DFT results

[HSE06 + SOC] beta-SnS: intrinsic Seebeck coefficient along the c axis at 300 K = 909 μV K⁻¹, intrinsic Seebeck coefficient along the c axis at 600 K = 540 μV K⁻¹, intrinsic Seebeck coefficient along the c axis at 900 K = 409 μV K⁻¹
[r2SCAN+U] CrSnSbO6 (P42nm): magnetization M = 0.00 μB/atom